First-principles data

PBE0-D3(BJ)/SMD//B3LYP-D4 predicts that the F⁻-assisted Si–Ge hydrolysis step in the aqueous etching of SiGe (modeled by the SiH2(GeH3)-GeH3 cluster) (3 further explicit waters, etchant at 1 mol/L, an alternative to the lowest path found, associative path) (remark: this method missed its lab check; rough, as a constrained structure stands in for a saddle; ωB97M-V's barriers for Ge and SiGe are far above those from measured etch rates) has a Gibbs energy barrier at 25 °C (largest rise from the reactants or any minimum reached first) of 98.0 kJ/mol.
r2SCAN+rVV10 predicts that H2 adsorbed on amorphous SiO2 with 4.1 OH per nm², carrying the product of O-H* + Mo(cht)(CO)3 → O-Mo(CO)3(cht·H)* (1.45 nm² cell) (remark: one patch of a glass that a learned potential made; the slab has a lower form) has a change in the cell's dipole moment on adsorption (positive if its positive end points outward) of -0.09 e Å, a zero-point correction to the adsorption energy of 0.07 eV and a harmonic entropy of adsorption (250 °C, 1 bar) of -83 J/(mol K).
rev-vdW-DF2 on r2SCAN+rVV10 geometries predicts that one Ni atom on defect-free freestanding single-layer 1H-WS2 (remark: not checked against measurements) has a barrier to pass through the sheet from where it lands of 3.88 eV.
r2SCAN+rVV10 predicts that one Pd atom on a free-standing graphene membrane with a N-substituted one-ring nanopore (6 C atoms missing, 6 rim atoms replaced by N) (remark: this method missed its lab check) has a binding energy (at its deepest site, against the free atom, positive if bound) of 3.75 eV, an energy relative to bulk Pd (at its deepest site) of 0.69 eV and an energy relative to an adatom on the pristine sheet (at its deepest site) of -2.24 eV.
r2SCAN+rVV10 gives vacancy-compensated Mg-doped Pca2₁ ZrO2, Mg on 3.12% of cation sites and vacancies on 1.56% of O sites ((001) film at -2% biaxial strain, one quasi-random Zr31MgO63 cell, lowest unconstrained path found for polarization reversal in 32 formula units) a volume per cation site (at the transition state) of 33.01 Å³ and a computed band gap (at the transition state) of 4.0 eV.
CCSD(T)//PBE0-D3(BJ) gives the gas-phase reaction SiF(CH3)3 → SiF(CH3)2 + CH3 (remark: not checked against measurements) a reaction enthalpy at 298 K of 396.6 kJ/mol.
HSE06 hybrid DFT gives F on O's site in bixbyite In2O3 (space group Ia-3) (with the pure elements as reservoirs) (remark: not checked against measurements) a formation energy with Fermi level in mid gap of -2.36 eV, a most stable charge with Fermi level in mid gap of 1 e and a formation energy with Fermi level at valence band top (charge +1) of -3.66 eV.
DFT (PBEsol) predicts that the bcc molybdenum (110) junction with an approximately 10 Å thick melt-quenched Ti3SiN4 film at the interface (the lowest in energy of 3 small samples, listed from the bottom up, close-packed rows parallel) (remark: the same calculation in r2SCAN missed its lab check; a learned potential made the glass) has a rigid work of separation (at the weakest rigid cut) of 4.25 J/m², a relaxed work of separation (at the weakest rigid cut) of 2.97 J/m², a rigid work of separation (between the lower Mo and the Ti3SiN4) of 6.70 J/m² and a rigid work of separation (between the Ti3SiN4 and the upper Mo) of 5.72 J/m².
r2SCAN ΔSCF on r2SCAN+rVV10 geometries gives an N atom (bonded to 2 C, and to Hf of the surface) of intact adsorbed imidazole on (-111)-oriented monoclinic HfO2 after surface hydroxylation (2.3 × 10¹⁴ terminal and 2.3 × 10¹⁴ bridging OH groups/cm²) (coverage 0.76 per nm²) (remark: its lab check passed, but had no case like this) a core-level N 1s binding energy (from the vacuum level of the adsorbate-free surface, calibrated to one measured line) of 405.07 eV.
RPBE predicts that Au/Ir(111) surface alloy with 0.25 ML Au in the top layer (remark: the added element's arrangement is assumed) has a work function of 5.3 eV.
r2SCAN+rVV10 gives tetragonal (P42/nmc) ZrO2 with Ti on 3.12% of the cation sites (stress-free, one quasi-random Zr31TiO64 cell) a volume per cation site of 33.50 Å³.
transition-state theory on r2SCAN+rVV10 predicts that Hf(NO3)4 adsorbed on a full inhibitor layer of acetic acid (bound by AcOH → C2H3O2* + ½ H2; 7.6 per nm²) on bare Ru(0001) (1.57 nm² cell, gas at 10 Pa) (remark: not checked against measurements; the adsorbed precursor is ionized, so this holds only at about one per cell; with estimated vibrations) has a log10 of the equilibrium fractional coverage by the intact molecule, ignoring reactions (250 °C) of -6.6.
r2SCAN+rVV10 gives the reaction Hf(NMe2)4 → Hf(NMe2)3* + NMe2* (Hf(NMe2)4 = tetrakis(dimethylamido)hafnium) at a full inhibitor layer of ethanol (bound by EtOH → C2H5O* + ½ H2; 5.9 per nm²) on clean (110) facet of Mo (1.54 nm² cell) a reacting Hf-N distance at the transition state of 3.19 Å and a reacting N-Mo distance at the transition state of 2.33 Å.
r2SCAN-D4//ωB97X-D3(BJ) gives dissociative ionization of gaseous TaClBr3 into TaBr3 + Cl⁺ + 2 e⁻ by electron impact (remark: not checked against measurements; a ground state's spin is unsure) a thermochemical threshold energy at 0 K of 17.59 eV.
detailed balance with unit sticking on rev-vdW-DF2 predicts that CH3F on Ru/Si-terminated RuSi(110) (CsCl prototype) (remark: this method missed its lab check on binding energies) has a log10 of the desorption rate constant in s⁻¹ (200 °C) of 12.5, a log10 of the desorption rate constant in s⁻¹ (300 °C) of 12.7 and a log10 of the desorption rate constant in s⁻¹ (400 °C) of 12.8.
rev-vdW-DF2//r2SCAN+rVV10 gives the reaction Al* + 3 F* + 2 HCl(g) → Al vacancy + AlFCl2(g) + 2 HF(g) at a top Al atom (originally bonded to 5 F) on α-AlF3(01-12) at its fivefold site (1.92 nm² cell) (remark: r2SCAN+rVV10 missed its lab check on which materials etch) an overall reaction energy per atom removed of 5.24 eV.
r2SCAN meta-GGA gives a Zn atom (bonded to 4 O at 1.95 to 2.04 Å) (the lower in coupling of 2 such) in amorphous In-Zn oxide (In:Zn = 1:3) (defect-free, quenched sample 1) (remark: such values missed their lab check; a learned potential made the glass) a quadrupole coupling C_Q of ⁶⁷Zn of -16.6 MHz and a field-gradient asymmetry η of 0.59.
HSE06 hybrid DFT predicts that Zn on Al's site near the interface of amorphous Al2O3 on amorphous InGaZn4O7 (5.2 Å into the amorphous Al2O3 from interface 1, at a site bonded to 4 O) (remark: one site in one model) has a net spin moment (charge state -1) of 0.00 μB, a length of the Zn atom's shortest bond, to O (charge state -1) of 1.917 Å and an intrinsic atomic orbital (IAO) charge of the Zn atom (charge state -1) of 1.56 e.
r2SCAN with HSE06 band edges gives an interstitial Zn atom in monoclinic ZrO2 (remark: a lower state may be missing) a zero phonon line (hole capture at charge 0) of 3.79 eV, a relaxation energy (hole capture at charge 0) of 0.96 eV, a mean phonon energy (hole capture at charge 0) of 63 meV, a lower bound on the Huang Rhys factor (hole capture at charge 0) of 15.3, a classical barrier to nonradiative capture (hole capture at charge 0) of 2.08 eV and an emission width at 300 K (hole capture at charge 0) of 0.63 eV.
r2SCAN with semicore states gives an O atom (bonded to 2 In and 2 Zn at 1.94 to 2.18 Å) (the lower in coupling of 2 such) in amorphous In-Zn oxide (In:Zn = 1:1) (defect-free, quenched sample 2) (remark: such values missed their lab check; a learned potential made the glass) a quadrupole coupling C_Q of ¹⁷O of -4.05 MHz.
PBE0-D3(BJ)//ωB97X-D3(BJ) gives the gas-phase dissociation BF3(NHMe2) → BF3 + HNMe2 (remark: not checked against measurements) a bond dissociation energy at 0 K of 1.18 eV.
HSE06 on r2SCAN geometries gives an O atom (bonded to 2 In, 1 Ga and 1 Zn; 2.81 Å from the defect) at an O vacancy holding one H (charge +1; as H on metal; the missing O was bonded to 1 In, 1 Ga and 1 Zn; nearest metals Ga at 1.8 Å, In at 2.1 Å, Zn at 2.5 Å, Ga at 2.8 Å and Zn at 3.4 Å) in a-InGaZnO (In:Ga:Zn = 1:2:1) (remark: such values missed their lab check; a learned potential made the glass) a quadrupole coupling C_Q of ¹⁷O of -2.17 MHz.
RPBE ΔSCF on r2SCAN+rVV10 geometries gives a surface Rh atom (bonded to 9 Rh, and to Cl and Al of the adsorbate; 0.1 Å above the adsorbate-free surface's top heavy atom) beside reacted AlMe2Cl (split into CH3AlCl (on Rh) and CH3 (on Rh)) on uncovered (111) face of rhodium (coverage 1.01 per nm²) (remark: its lab check passed, but had no case like this; other products may be lower) a core-level Rh 3d5/2 binding energy (from the Fermi level, calibrated to one measured line) of 306.99 eV and a core-level Rh 3d5/2 binding-energy shift (relative to the substrate's own line) of -0.23 eV.
scalar-relativistic r2SCAN predicts that an isolated pair of neutral Ti and Hg atoms (lowest electronic state found, spin-unrestricted) has a net number of unpaired spins (0.3 Å apart) of 2, a net number of unpaired spins (0.35 Å apart) of 2, a net number of unpaired spins (0.4 Å apart) of 2, a net number of unpaired spins (0.45 Å apart) of 2, a net number of unpaired spins (0.5 Å apart) of 2 and a net number of unpaired spins (0.6 Å apart) of 4.